Simulation summary

BEEF-vdW run on CuAu-ordered copper indium disulfide, -1.5% biaxial strain parallel to (110) finished: strain energy per atom = 2.145 meV/atom, average in-plane normal stress (+ tensile, − compressive) = -0.990 GPa
HSE run on orthorhombic Sc₃NiCu₂ in Cmmm, +3% biaxial strain parallel to (001) (remark: doubtful) finished: strain energy per atom = 16.41 meV/atom
PET-OMat-S+D3(BJ) (machine-learned potential) run on fluorite-type SrCl2 in Fm-3m, -2.4% biaxial strain in the (111) plane finished: strain energy per atom = 4.489 meV/atom, average in-plane normal stress (+ tensile, − compressive) = -1.009 GPa
MEAM (force field) run on D022 VNi₃, +1.5% biaxial strain parallel to (001) finished: strain energy per atom = 5.328 meV/atom, average in-plane normal stress (+ tensile, − compressive) = 4.445 GPa
r²SCAN+D3(BJ) run on GeBiTe3 in R-3, +4.5% uniaxial strain along [1-100], other dimensions held finished: strain energy per atom = 12.09 meV/atom, longitudinal stress in uniaxial tension (+) or compression (−) = 2.442 GPa
GGA-PBEsol run on monoclinic In₄AlSb₃P₂ in Cm, +1% (001) biaxial strain, out-of-plane dimension fixed finished: strain energy per atom = 2.070 meV/atom, average in-plane normal stress (+ tensile, − compressive) = 1.109 GPa
rev-vdW-DF2 run on rhombohedral Pb₂Sn₂SeTe₃ in R3m, -1% biaxial strain parallel to (0001) finished: strain energy per atom = 1.351 meV/atom, average in-plane normal stress (+ tensile, − compressive) = -0.670 GPa
GGA-PBEsol run on hexagonal BaSrMg₄Ag₆ in P6/mmm, +4.5% (101̄0) biaxial strain, out-of-plane dimension fixed (remark: doubtful) finished: strain energy per atom = 31.75 meV/atom
GGA-PBEsol run on tetragonal B₅N₂P₂As in I4̄m2, -1% [001] uniaxial strain finished: strain energy per atom = 1.191 meV/atom, longitudinal stress in uniaxial tension (+) or compression (−) = -3.845 GPa
r²SCAN run on In2GeTe in I-42d, +0.8% biaxial strain in the (001) plane finished: strain energy per atom = 0.779 meV/atom, average in-plane normal stress (+ tensile, − compressive) = 0.470 GPa
r²SCAN run on Mg3Ga2O6 in R3m, -2.4% biaxial strain in the (0001) plane finished: strain energy per atom = 13.56 meV/atom, average in-plane normal stress (+ tensile, − compressive) = -8.572 GPa
r²SCAN run on rhombohedral Cu₄Ni₂Sn₃Sb₃ in R32, +3% biaxial strain parallel to (112̄0) (remark: doubtful) finished: strain energy per atom = 13.95 meV/atom
AM05 run on Mg2CuAlSe4 in I-42m, -3% biaxial strain in the (100) plane finished: strain energy per atom = 8.343 meV/atom, average in-plane normal stress (+ tensile, − compressive) = -1.881 GPa
DFT-LDA run on GaAlB2P4 in Pm, -2.4% biaxial strain in the (100) plane finished: strain energy per atom = 16.25 meV/atom, average in-plane normal stress (+ tensile, − compressive) = -7.274 GPa
PET-OMat-S+D3(BJ) (machine-learned potential) run on CuPt-ordered InGaP₂, +3% (101̄0) biaxial strain, out-of-plane dimension fixed finished: strain energy per atom = 20.98 meV/atom, average in-plane normal stress (+ tensile, − compressive) = 4.568 GPa
GGA-PBEsol run on wolframite-type indium orthoniobate, +4.5% shear, axes [100] and [010] finished: strain energy per atom = 4.460 meV/atom, shear component of the stress tensor = 2.648 GPa
r²SCAN run on Ta3Sn in Pm-3n, -1% uniaxial strain along [111] (remark: doubtful: the k-mesh, or the interpolation on it, may be too coarse) finished: strain energy per atom = -0.027 meV/atom, longitudinal stress in uniaxial tension (+) or compression (−) = 0.151 GPa
GGA-PBEsol run on trigonal InAl₂N₃ in P3̄m1, +1.6% strain along [112̄0], no Poisson relaxation finished: strain energy per atom = 3.231 meV/atom, longitudinal stress in uniaxial tension (+) or compression (−) = 6.946 GPa
GGA-PBEsol run on SiGe in Pmma, +4.5% biaxial strain in the (010) plane finished: strain energy per atom = 45.39 meV/atom, average in-plane normal stress (+ tensile, − compressive) = 7.149 GPa
MACE-MPA-0 (machine-learned potential) run on rhombohedral BaB₂PbO₆ in R3̄, +3% (101̄0) biaxial strain, out-of-plane dimension fixed finished: strain energy per atom = 13.41 meV/atom, average in-plane normal stress (+ tensile, − compressive) = 4.629 GPa
GGA-PBEsol run on InAlN2 in R-3m, +3.6% biaxial strain in the (0001) plane finished: strain energy per atom = 38.41 meV/atom, average in-plane normal stress (+ tensile, − compressive) = 15.72 GPa
SevenNet-l3i5 (machine-learned potential) run on LaAgMo2O8 in I-4, -1.5% biaxial strain in the (001) plane finished: strain energy per atom = 2.378 meV/atom, average in-plane normal stress (+ tensile, − compressive) = -1.806 GPa
PET-OMat-S (machine-learned potential) run on cadmoselite (cadmium(II) selenide), -2% biaxial strain parallel to (101̄0) finished: strain energy per atom = 5.040 meV/atom, average in-plane normal stress (+ tensile, − compressive) = -1.347 GPa
r²SCAN run on TiSi3C4 in Amm2, +2.25% uniaxial strain along [010], other dimensions held finished: strain energy per atom = 6.666 meV/atom, longitudinal stress in uniaxial tension (+) or compression (−) = 8.543 GPa
SevenNet-l3i5 (machine-learned potential) run on triclinic Ru₄Al₃In₉ in P1, +2.4% (001) biaxial strain, out-of-plane dimension fixed finished: strain energy per atom = 14.34 meV/atom, average in-plane normal stress (+ tensile, − compressive) = 4.196 GPa
MACE-MPA-0 (machine-learned potential) run on Ba4BiAsO8 in Cmmm, +1.5% uniaxial strain along [100] finished: strain energy per atom = 1.127 meV/atom, longitudinal stress in uniaxial tension (+) or compression (−) = 1.345 GPa
GGA-PBEsol run on BaZnO2 in Cmcm, +2% biaxial strain in the (010) plane finished: strain energy per atom = 6.306 meV/atom, average in-plane normal stress (+ tensile, − compressive) = 3.260 GPa
bond-order (force field) run on hexagonal zinc telluride in P6₄22, -2.4% strain along [11̄00], no Poisson relaxation (remark: doubtful: it relaxed to a cell whose proportions differ from the given one's by over 8%) finished: strain energy per atom = 3.963 meV/atom, longitudinal stress in uniaxial tension (+) or compression (−) = -2.175 GPa
EAM (force field) run on Zr3Co in Cmcm, +0.75% shear strain between [010] and [001] (remark: doubtful: it relaxed to a cell whose proportions differ from the given one's by over 8%) finished: strain energy per atom = 0.176 meV/atom, shear component of the stress tensor = 0.381 GPa
SevenNet-0 (machine-learned potential) run on monoclinic La₄S₂TeSeH₄ in C2/m, +1.5% (010) biaxial strain, out-of-plane dimension fixed finished: strain energy per atom = 4.075 meV/atom, average in-plane normal stress (+ tensile, − compressive) = 2.177 GPa
MACE-MPA-0 (machine-learned potential) run on thortveitite-type scandium digermanate in C2/m, +3% (100) biaxial strain, out-of-plane dimension fixed finished: strain energy per atom = 21.25 meV/atom, average in-plane normal stress (+ tensile, − compressive) = 8.332 GPa
PET-OMat-S (machine-learned potential) run on tetragonal Mg₂Zn₂SeTe₃ in P4̄m2, +2.25% shear, axes [100] and [001] finished: strain energy per atom = 1.043 meV/atom, shear component of the stress tensor = 0.488 GPa